crystal; space group; case; theory; result
SrMgSb; I4/mmm; under an applied pressure of 4 GPa; PBEsol; V/N 26.6 Å^3/atom
Zr3CdC; Pm-3m; with the lattice vectors of Zr3InC; r2SCAN-L; DOS within ~0.2 eV of EF 0.548 states/eV per atom